Relaxed structures from a DFT study of S on Si's site at the 90° Shockley partial in Si (Fd-3m)

They can include metastable forms and reference structures, such as a clean host or a free molecule. Learned potentials proposed many of the starting structures, and made any amorphous part.

The defect in the dipole's cell (SSi575), relaxed in r2SCAN:
576
Lattice="18.8602 -18.9094 0.0129 21.0645 18.9094 -0.0214 0 0 15.3992" pbc="T T T"
Si 19.634 -16.15 0.01
Si 21.822 -15.347 0.015
Si 15.056 -13.009 0.009
Si 21.735 -12.99 0.012
Si 17.28 -12.209 0.012
Si 23.92 -12.16 0.013
Si 10.545 -9.874 0.014
Si 17.259 -9.843 0.012
Si 23.9 -9.818 0.012
Si 19.487 -9.053 0.012
Si 19.526 -6.693 0.015
Si 26.133 -6.699 0.012
Si 8.26 -5.885 0.008
Si 15.073 -5.9 0.007
Si 21.755 -5.898 0.014
Si 28.344 -5.945 0.037
Si 15.175 -3.532 0.008
Si 21.869 -3.541 0.017
Si 3.677 -2.757 0.013
Si 17.451 -2.758 0.011
Si 24.105 -2.745 0.015
Si 17.753 -0.408 0.019
Si 24.412 -0.399 -0.001
Si 1.076 0.397 0.014
Si 19.996 0.397 0.006
Si 20.264 2.748 0.014
Si 26.985 2.71 0.018
Si 33.979 2.684 0
Si 7.337 2.791 0.001
Si 13.744 2.893 0.019
Si 29.3 3.413 0.048
Si 22.512 3.544 0.018
Si 36.194 3.534 -0.009
Si 15.954 3.602 0.01
Si 29.351 5.815 0.024
Si 16.016 5.937 0.007
Si 22.618 5.903 0.01
Si 31.596 6.63 -0.003
Si 18.226 6.71 0.005
Si 24.862 6.68 0.016
Si 24.892 9.046 0.005
Si 18.248 9.056 -0.001
Si 13.842 9.84 0.006
Si 20.455 9.85 -0.004
Si 27.129 9.825 0.01
Si 13.816 12.179 0.022
Si 20.42 12.205 -0.013
Si 27.104 12.202 -0.003
Si 22.629 12.996 -0.011
Si 22.533 15.354 -0.018
Si 28.404 -3.608 0.067
Si 3.343 -0.398 0.072
Si 7.627 0.428 0.07
Si 30.599 -2.852 0.153
Si 13.352 0.61 0.267
Si 31.059 -0.606 0.728
Si 11.137 0.615 1.258
Si 33.294 -0.601 1.66
Si 11.723 -3.426 1.807
Si 10.577 2.866 1.761
Si 16.307 -16.151 1.923
Si 18.511 -15.349 1.934
Si 18.415 -12.992 1.933
Si 25.021 -12.96 1.923
Si 13.889 -12.261 1.934
Si 20.624 -12.2 1.935
Si 13.891 -9.867 1.928
Si 20.595 -9.844 1.935
Si 27.186 -9.821 1.91
Si 16.132 -9.065 1.939
Si 29.406 -9.104 1.929
Si 9.43 -9.044 1.94
Si 22.804 -9.043 1.938
Si 29.407 -6.787 1.941
Si 16.17 -6.688 1.943
Si 22.835 -6.692 1.94
Si 9.436 -6.638 1.928
Si 18.419 -5.908 1.941
Si 25.05 -5.909 1.935
Si 11.689 -5.826 1.869
Si 25.141 -3.558 1.945
Si 4.834 -3.535 1.942
Si 18.527 -3.544 1.947
Si 33.749 -2.887 1.912
Si 20.78 -2.75 1.94
Si 14.062 -2.702 1.912
Si 21.038 -0.397 1.942
Si 23.298 0.401 1.917
Si 37.674 0.396 1.861
Si 23.608 2.749 1.945
Si 4.07 2.761 1.93
Si 16.969 2.752 1.94
Si 32.715 3.376 1.924
Si 19.195 3.545 1.941
Si 6.222 3.607 1.904
Si 12.712 3.728 1.923
Si 32.711 5.793 1.918
Si 19.298 5.9 1.931
Si 25.978 5.882 1.942
Si 12.734 6.036 1.93
Si 14.948 6.739 1.928
Si 21.521 6.698 1.933
Si 8.339 6.766 1.864
Si 28.265 9.029 1.937
Si 14.951 9.068 1.926
Si 21.555 9.058 1.925
Si 17.152 9.846 1.922
Si 23.78 9.848 1.927
Si 17.115 12.189 1.911
Si 23.755 12.212 1.919
Si 19.306 12.99 1.909
Si 25.98 13.007 1.922
Si 19.206 15.341 1.894
Si 21.391 16.144 1.901
Si 21.057 18.501 1.895
Si 31.599 -6.022 2.003
Si 27.352 -2.783 1.974
Si 7.058 -2.706 1.954
Si 14.536 -0.374 2.013
Si 27.559 -0.421 1.96
Si 4.473 0.414 1.994
Si 16.756 0.398 1.967
Si 30.362 2.636 2.032
Si 25.892 3.512 1.955
Si 28.244 6.63 1.961
Si 31.59 -3.702 2.062
Si 6.787 -0.34 2.104
Si 29.748 0.342 2.363
Si 11.239 -0.342 3.468
Si 34.285 0.341 3.631
Si 9.465 3.681 3.696
Si 26.087 -9.073 3.843
Si 12.777 -9.032 3.845
Si 12.795 -6.632 3.825
Si 10.663 -2.65 3.756
Si 36.581 -0.416 3.755
Si 1.083 0.402 3.823
Si 33.985 2.702 3.813
Si 13.686 2.782 3.832
Si 36.207 3.531 3.824
Si 9.447 6.005 3.766
Si 18.238 9.036 3.844
Si 20.445 9.838 3.849
Si 20.412 12.194 3.836
Si 27.146 12.252 3.845
Si 16.025 12.953 3.847
Si 22.619 12.987 3.839
Si 22.517 15.344 3.828
Si 18.114 16.145 3.82
Si 19.637 -16.148 3.859
Si 21.824 -15.345 3.865
Si 15.062 -13.012 3.852
Si 21.728 -12.994 3.861
Si 17.285 -12.215 3.858
Si 23.921 -12.196 3.858
Si 10.547 -9.871 3.861
Si 23.887 -9.853 3.859
Si 17.262 -9.85 3.859
Si 19.487 -9.061 3.86
Si 19.523 -6.701 3.862
Si 26.092 -6.746 3.857
Si 28.306 -6.045 3.856
Si 15.058 -5.871 3.866
Si 21.747 -5.905 3.864
Si 8.324 -5.804 3.863
Si 28.327 -3.739 3.87
Si 34.826 -3.613 3.855
Si 15.134 -3.494 3.874
Si 21.851 -3.55 3.866
Si 8.311 -3.388 3.853
Si 3.653 -2.766 3.856
Si 24.075 -2.758 3.866
Si 17.428 -2.744 3.874
Si 3.32 -0.406 3.857
Si 17.723 -0.394 3.935
Si 24.286 -0.402 3.869
Si 13.439 0.424 3.908
Si 19.989 0.399 3.897
Si 26.501 0.372 3.859
Si 26.977 2.703 3.902
Si 20.267 2.751 3.869
Si 7.29 2.892 3.856
Si 15.904 3.549 3.86
Si 22.514 3.548 3.866
Si 29.351 5.828 3.915
Si 15.994 5.901 3.853
Si 22.624 5.91 3.859
Si 31.605 6.635 3.851
Si 18.209 6.685 3.855
Si 24.868 6.695 3.86
Si 11.642 6.766 3.853
Si 11.641 9.084 3.859
Si 24.906 9.068 3.852
Si 13.861 9.8 3.865
Si 27.15 9.859 3.856
Si 13.853 12.119 3.883
Si 30.463 -2.881 3.985
Si 29.313 3.432 3.976
Si 7.698 0.601 4.122
Si 29.884 -0.64 4.52
Si 9.903 0.605 5.125
Si 27.701 -0.618 5.589
Si 33.46 -0.429 5.649
Si 10.442 2.85 5.63
Si 11.715 -3.435 5.742
Si 37.699 0.397 5.685
Si 8.352 6.744 5.716
Si 19.223 15.344 5.747
Si 21.1 18.51 5.731
Si 16.296 -16.155 5.775
Si 18.503 -15.357 5.785
Si 18.409 -12.999 5.787
Si 25.017 -12.946 5.797
Si 13.941 -12.206 5.779
Si 20.618 -12.209 5.788
Si 20.586 -9.853 5.789
Si 13.916 -9.83 5.769
Si 27.192 -9.832 5.762
Si 22.794 -9.061 5.784
Si 29.399 -9.072 5.793
Si 9.43 -9.048 5.789
Si 16.152 -9.048 5.782
Si 29.4 -6.752 5.798
Si 16.185 -6.681 5.782
Si 22.818 -6.715 5.789
Si 9.436 -6.646 5.785
Si 31.611 -6.028 5.809
Si 18.429 -5.905 5.788
Si 25.028 -5.946 5.783
Si 11.685 -5.833 5.765
Si 31.595 -3.711 5.83
Si 25.089 -3.611 5.792
Si 4.814 -3.549 5.775
Si 18.537 -3.546 5.79
Si 27.297 -2.902 5.777
Si 33.711 -2.797 5.752
Si 7.025 -2.708 5.769
Si 14.026 -2.696 5.825
Si 20.786 -2.75 5.794
Si 21.063 -0.4 5.815
Si 4.302 0.405 5.815
Si 23.296 0.408 5.81
Si 16.956 2.749 5.793
Si 4.07 2.771 5.78
Si 23.596 2.757 5.798
Si 19.19 3.538 5.792
Si 25.869 3.533 5.801
Si 32.861 3.511 5.773
Si 6.228 3.627 5.8
Si 12.656 3.581 5.759
Si 12.701 5.926 5.766
Si 19.294 5.897 5.784
Si 25.969 5.899 5.792
Si 32.785 5.883 5.769
Si 14.918 6.681 5.78
Si 21.521 6.69 5.785
Si 28.227 6.662 5.814
Si 14.944 9.016 5.784
Si 28.258 9.049 5.789
Si 21.553 9.051 5.776
Si 17.147 9.812 5.77
Si 23.777 9.839 5.777
Si 17.127 12.155 5.757
Si 23.747 12.204 5.766
Si 19.31 12.986 5.76
Si 25.97 12.995 5.767
Si 21.407 16.148 5.755
Si 6.516 -0.374 5.88
Si 16.604 0.405 5.866
Si 30.638 2.686 5.866
Si 14.277 -0.335 5.957
Si 31.285 0.385 6.028
Si 9.809 -0.374 7.311
Si 10.409 -2.682 7.598
Si 36.728 -0.411 7.642
Si 26.765 0.337 7.595
Si 34.523 0.368 7.567
Si 9.46 3.675 7.59
Si 9.438 5.998 7.644
Si 19.631 -16.15 7.715
Si 21.821 -15.349 7.717
Si 15.07 -12.998 7.71
Si 21.733 -12.991 7.714
Si 17.291 -12.203 7.715
Si 23.919 -12.162 7.714
Si 10.55 -9.867 7.715
Si 17.263 -9.837 7.714
Si 23.897 -9.82 7.712
Si 12.787 -9.054 7.697
Si 19.489 -9.052 7.715
Si 26.106 -9.04 7.689
Si 12.819 -6.668 7.677
Si 19.525 -6.691 7.718
Si 26.13 -6.7 7.705
Si 8.259 -5.884 7.709
Si 15.077 -5.896 7.71
Si 21.753 -5.9 7.717
Si 28.344 -5.941 7.72
Si 28.394 -3.6 7.721
Si 34.823 -3.634 7.651
Si 8.184 -3.51 7.697
Si 15.179 -3.529 7.712
Si 21.859 -3.541 7.722
Si 3.677 -2.756 7.716
Si 17.457 -2.755 7.72
Si 24.092 -2.75 7.715
Si 17.765 -0.406 7.737
Si 24.455 -0.407 7.673
Si 1.065 0.396 7.727
Si 20.015 0.395 7.739
Si 20.266 2.747 7.722
Si 27.021 2.696 7.684
Si 34.017 2.701 7.696
Si 7.334 2.791 7.701
Si 13.743 2.892 7.721
Si 29.337 3.413 7.74
Si 22.514 3.541 7.727
Si 36.223 3.547 7.695
Si 15.953 3.603 7.714
Si 29.365 5.819 7.721
Si 16.015 5.938 7.712
Si 22.618 5.901 7.715
Si 31.61 6.639 7.695
Si 11.642 6.741 7.686
Si 18.225 6.71 7.708
Si 24.862 6.679 7.72
Si 24.891 9.047 7.708
Si 11.641 9.065 7.693
Si 18.247 9.057 7.703
Si 13.857 9.8 7.706
Si 27.127 9.83 7.714
Si 20.454 9.852 7.699
Si 13.846 12.124 7.713
Si 20.42 12.207 7.691
Si 27.102 12.206 7.699
Si 16.028 12.938 7.671
Si 22.628 12.999 7.693
Si 22.533 15.357 7.687
Si 18.115 16.135 7.666
Si 30.616 -2.894 7.774
Si 3.335 -0.398 7.779
Si 7.622 0.427 7.769
Si 13.351 0.61 7.969
Si 31.209 -0.644 8.124
Si 11.134 0.614 8.957
Si 33.331 -0.601 9.319
Si 11.722 -3.426 9.508
Si 10.576 2.866 9.461
Si 16.309 -16.151 9.638
Si 18.512 -15.348 9.641
Si 18.416 -12.991 9.639
Si 25.021 -12.957 9.625
Si 13.894 -12.261 9.634
Si 20.625 -12.198 9.638
Si 13.894 -9.866 9.629
Si 20.599 -9.841 9.637
Si 27.186 -9.816 9.612
Si 16.135 -9.063 9.641
Si 29.4 -9.087 9.632
Si 9.432 -9.044 9.641
Si 22.808 -9.039 9.639
Si 29.399 -6.763 9.639
Si 16.175 -6.686 9.646
Si 22.843 -6.688 9.64
Si 9.436 -6.639 9.629
Si 18.425 -5.905 9.646
Si 25.058 -5.904 9.632
Si 11.689 -5.826 9.57
Si 25.147 -3.553 9.639
Si 4.831 -3.534 9.646
Si 33.774 -2.888 9.589
Si 27.362 -2.787 9.643
Si 14.062 -2.703 9.614
Si 27.618 -0.441 9.634
Si 23.416 0.384 9.648
Si 37.671 0.396 9.617
Si 23.634 2.74 9.64
Si 4.07 2.762 9.632
Si 16.969 2.754 9.644
Si 32.739 3.372 9.619
Si 19.195 3.546 9.644
Si 25.921 3.486 9.639
Si 6.222 3.609 9.606
Si 12.71 3.729 9.624
Si 32.719 5.792 9.615
Si 19.297 5.902 9.634
Si 25.991 5.865 9.634
Si 12.733 6.036 9.632
Si 14.948 6.737 9.636
Si 21.521 6.699 9.636
Si 8.339 6.77 9.566
Si 28.267 9.028 9.634
Si 14.953 9.065 9.641
Si 21.554 9.059 9.627
Si 17.151 9.848 9.625
Si 23.779 9.848 9.628
Si 17.115 12.192 9.617
Si 23.754 12.213 9.621
Si 19.306 12.992 9.616
Si 25.978 13.009 9.624
Si 19.205 15.342 9.604
Si 21.39 16.146 9.61
Si 21.054 18.503 9.626
Si 31.614 -6.071 9.669
Si 31.636 -3.764 9.666
Si 18.539 -3.54 9.655
Si 7.056 -2.706 9.655
Si 20.798 -2.747 9.655
Si 14.534 -0.374 9.716
Si 21.112 -0.399 9.661
Si 29.84 0.269 9.689
Si 4.47 0.414 9.698
Si 16.753 0.4 9.673
Si 30.4 2.609 9.718
Si 28.251 6.627 9.656
Si 6.785 -0.339 9.806
Si 11.235 -0.343 11.166
Si 34.151 0.296 11.407
Si 9.466 3.683 11.396
Si 12.775 -9.036 11.546
Si 26.103 -9.042 11.544
Si 12.795 -6.635 11.525
Si 30.544 -2.913 11.545
Si 10.661 -2.65 11.455
S 30.697 -0.708 11.466
Si 36.503 -0.419 11.49
Si 1.086 0.405 11.541
Si 33.959 2.672 11.528
Si 13.685 2.782 11.531
Si 36.185 3.516 11.532
Si 9.448 6.008 11.466
Si 31.606 6.627 11.549
Si 18.236 9.039 11.547
Si 24.91 9.06 11.547
Si 20.41 12.196 11.541
Si 27.147 12.25 11.544
Si 16.015 12.962 11.549
Si 22.617 12.987 11.542
Si 22.514 15.343 11.534
Si 18.098 16.151 11.526
Si 19.64 -16.144 11.565
Si 21.828 -15.338 11.569
Si 15.051 -13.025 11.557
Si 21.735 -12.985 11.563
Si 17.278 -12.219 11.561
Si 23.929 -12.182 11.56
Si 10.548 -9.876 11.561
Si 17.263 -9.852 11.561
Si 23.902 -9.833 11.56
Si 19.491 -9.058 11.562
Si 19.536 -6.696 11.565
Si 26.121 -6.704 11.558
Si 28.334 -5.967 11.563
Si 15.058 -5.872 11.567
Si 21.766 -5.893 11.568
Si 8.323 -5.805 11.562
Si 28.354 -3.633 11.575
Si 34.808 -3.605 11.561
Si 15.134 -3.495 11.574
Si 21.891 -3.537 11.575
Si 8.311 -3.389 11.553
Si 3.65 -2.765 11.56
Si 17.43 -2.744 11.575
Si 24.132 -2.74 11.582
Si 3.322 -0.405 11.567
Si 17.734 -0.395 11.631
Si 24.477 -0.399 11.612
Si 13.433 0.424 11.606
Si 20.009 0.396 11.589
Si 20.277 2.748 11.565
Si 27.007 2.705 11.598
Si 7.292 2.893 11.556
Si 22.528 3.541 11.559
Si 15.902 3.552 11.562
Si 29.362 5.815 11.6
Si 15.992 5.904 11.56
Si 22.629 5.905 11.555
Si 18.207 6.689 11.556
Si 24.876 6.684 11.552
Si 11.64 6.773 11.553
Si 11.637 9.093 11.558
Si 13.854 9.818 11.573
Si 20.444 9.84 11.55
Si 27.151 9.857 11.553
Si 13.839 12.142 11.594
Si 26.784 0.351 11.674
Si 29.316 3.415 11.658
Si 7.702 0.603 11.821
Si 9.906 0.607 12.824
Si 10.443 2.851 13.329
Si 11.713 -3.436 13.44
Si 33.127 -0.457 13.407
Si 37.665 0.39 13.391
Si 8.355 6.751 13.415
Si 21.079 18.509 13.436
Si 16.286 -16.159 13.478
Si 18.497 -15.356 13.487
Si 18.41 -12.996 13.487
Si 25.021 -12.942 13.497
Si 13.909 -12.24 13.48
Si 20.622 -12.199 13.488
Si 13.901 -9.854 13.469
Si 20.599 -9.839 13.488
Si 27.194 -9.824 13.462
Si 9.429 -9.052 13.487
Si 16.14 -9.062 13.482
Si 29.398 -9.058 13.49
Si 22.811 -9.035 13.484
Si 16.18 -6.69 13.48
Si 22.855 -6.68 13.491
Si 29.391 -6.733 13.501
Si 9.435 -6.649 13.484
Si 31.579 -5.96 13.505
Si 18.428 -5.91 13.485
Si 25.076 -5.885 13.489
Si 11.682 -5.835 13.463
Si 4.817 -3.552 13.475
Si 31.567 -3.618 13.544
Si 18.543 -3.55 13.486
Si 25.199 -3.531 13.505
Si 33.701 -2.77 13.462
Si 7.026 -2.709 13.468
Si 14.023 -2.697 13.522
Si 20.796 -2.75 13.49
Si 27.436 -2.748 13.529
Si 21.089 -0.401 13.497
Si 4.314 0.408 13.515
Si 23.336 0.401 13.49
Si 16.957 2.747 13.488
Si 4.075 2.773 13.479
Si 23.607 2.753 13.494
Si 32.788 3.432 13.477
Si 19.192 3.538 13.484
Si 25.878 3.528 13.5
Si 6.232 3.632 13.499
Si 12.657 3.583 13.457
Si 32.744 5.827 13.472
Si 12.701 5.928 13.463
Si 19.296 5.898 13.479
Si 25.972 5.893 13.488
Si 14.914 6.694 13.484
Si 21.523 6.689 13.479
Si 28.231 6.651 13.504
Si 14.936 9.034 13.492
Si 21.555 9.049 13.472
Si 28.259 9.04 13.483
Si 17.142 9.818 13.471
Si 23.78 9.835 13.473
Si 17.116 12.161 13.46
Si 23.75 12.2 13.464
Si 19.301 12.989 13.462
Si 25.971 12.993 13.466
Si 19.207 15.346 13.451
Si 21.395 16.148 13.457
Si 28.04 -0.45 13.583
Si 6.524 -0.374 13.58
Si 16.597 0.405 13.553
Si 30.532 2.589 13.567
Si 14.272 -0.336 13.651
Si 30.669 0.205 13.897
Si 9.813 -0.374 15.011
Si 34.386 0.342 15.233
Si 10.41 -2.682 15.296
Si 36.636 -0.416 15.317
Si 9.463 3.676 15.288
Si 9.44 6 15.342
Si 12.781 -9.06 15.395
Si 26.106 -9.038 15.389
Si 12.816 -6.672 15.374
Si 34.796 -3.63 15.362
Si 8.186 -3.511 15.396
Si 26.698 0.36 15.357
Si 11.644 6.743 15.381
Si 11.641 9.066 15.386
Si 16.014 12.946 15.373
Si 18.09 16.137 15.368
